GeSiN$_{2}$O (P2$_{1}$), +1.5% (010) biaxial strain, out-of-plane dimension fixed | HSE06@PBE | theoretical E$_{gap}$: 5.13 eV
La$_{3}$YO$_{6}$ (Cm) | HSE06@PBE | theoretical E$_{gap}$: 5.74 eV
ordered Mg$_{0.25}$Cd$_{0.5}$Hg$_{0.25}$Se (Cm) | PBE+D3(BJ) | theoretical direct gap E$_{g}$,dir: 0.662 eV
ordered Cd$_{0.75}$Zn$_{0.25}$Te$_{0.5}$Se$_{0.5}$ (Cmm2), -0.5% equibiaxial strain in (010) | PBE | theoretical direct gap E$_{g}$,dir: 0.444 eV
Nb$_{2}$RuAg (P4/mmm) | vdW-DF2 | V/N: 18.4 A^3/atom
In3Al2GaSe6, sheet, on the lattice of In3Al2GaS6 | HSE06@PBE | theoretical E$_{gap}$: 2.12 eV
zinc-blende ZnS | LDA | Poisson's ratio (Voigt–Reuss–Hill average): 0.317 | longitudinal sound speed in the polycrystalline material: 5.490 km/s | shear sound speed (polycrystalline): 2.842 km/s | elastic Debye temperature θ$_{D}$: 355.2 K; vs experiment: Poisson's ratio 0.318 (zincblende, polycrystal, CVD multispectral grade), longitudinal speed of sound 5.38 km/s (sphalerite), transverse speed of sound 2.56 km/s (sphalerite), Debye temperature 315 K (cubic, 300 K)
Ag2ZrWS6 (R3) | MACE-MPA-0 (machine-learned potential) | E$_{f}$: -0.49 eV atom⁻¹
HfS$_{2}$, two-dimensional crystal | MS2 (remark: without LO-TO splitting) | highest Γ-point phonon frequency: 329 cm⁻¹
Ti3Sn (Cmcm), -1% biaxial strain in the (010) plane | PBE | distance from titanium to the furthest atom in its first coordination sphere: 3.084 Å | ε$_{zz}$ (z normal to the (010) plane): 0.945 %
Al$_{2}$InN$_{3}$ (Cmc2$_{1}$), +3% (001) biaxial strain, out-of-plane dimension fixed | PBE | frequency of the lowest Γ-point optical mode (negative values denote imaginary frequencies): 124.5 cm⁻¹
In$_{6}$Se$_{5}$S (Cm) | r²SCAN+D4 | hole effective mass (harmonic mean over directions): 0.239 mₑ
VNiP (F$\bar{4}$3m), [001], [110] shear strain component = +3.6% | PBE | electronic density of states near the Fermi level (within about 0.2 eV): 0.850 states/eV per atom | mean Fermi speed: 1.802 10⁵ m/s | spin polarization near the Fermi level: 57.16 % | largest single-site spin moment (m$_{max}$): 1.500 μ_B
Ge$_{2}$InGaSe$_{5}$ (P3m1) | rev-vdW-DF2 | V/N: 23.2 A^3/atom
Fe$_{4}$TeSO$_{12}$ (Cmmm) | PBEsol | V/N: 9.4 A^3/atom
TeMoO$_{6}$ (P4mm) | PET-MAD-S 1.6 (machine-learned potential) | shear modulus (VRH average): 112.9 GPa | aggregate Young's modulus Y (VRH): 280.2 GPa | elastic stiffness c11: 354.8 GPa | elastic stiffness c12: 204.0 GPa | elastic stiffness c13: 37.70 GPa | elastic stiffness c33: 374.1 GPa
theta-Al2O3 (C2/m) | HSE06@PBE | theoretical E$_{gap}$: 6.29 eV; vs experiment: band gap 7.4 eV (θ)
ordered Ca$_{0.5}$Sr$_{0.5}$SnO$_{3}$ (P4/mmm) | LDA | theoretical direct gap E$_{g}$,dir: 2.412 eV
Ga$_{2}$InN$_{3}$ (Immm), in the Sc$_{2}$InN$_{3}$ lattice | PBE | mean nearest-neighbour distance: 2.203 Å | average nearest-neighbor distance at the 6-coordinate Ga site: 2.261 Å
GeSi$_{5}$ (P3m1), uniaxially strained by -2% along [0001] | TASK | theoretical E$_{gap}$: 0.85 eV
Co3Au3Sn2 (P-6m2), +1.5% biaxial strain in the (0001) plane | PBEsol | lattice constant a: 5.882 Å | unit-cell parameter c: 4.219 Å | volumetric mass density: 13.21 g/cm3 | mean nearest-neighbour distance: 2.685 Å | min. Sn–1NN distance: 2.637 Å | distance from tin to the furthest atom in its first coordination sphere: 2.943 Å
1:2 ordered perovskite Ba$_{3}$MgNb$_{2}$O$_{9}$ | r2SCAN | lattice constant a: 5.782 Å | unit-cell parameter c: 7.096 Å | volumetric mass density: 6.192 g/cm3 | mean nearest-neighbour distance: 2.165 Å | min. Nb–1NN distance: 1.925 Å | distance from niobium to the furthest atom in its first coordination sphere: 2.098 Å; vs experiment: a = 5.77, c = 7.08 Å (hexagonal perovskite, ceramic, X-ray diffraction), density 6.211 g/cm³ (hexagonal perovskite, ceramic, X-ray density)
MnFe3 (P4/mmm), +3% biaxial strain in the (100) plane | PET-OMat-S (machine-learned potential) | strain energy: 13.38 meV atom⁻¹ | average in-plane stress (σ$_{xx}$ + σ$_{yy}$)/2 (tensile > 0): 6.271 GPa
Pb3ZrNb2O9 (Cm) | PBEsol | first-shell ⟨d⟩ at the Nb site: 2.016 Å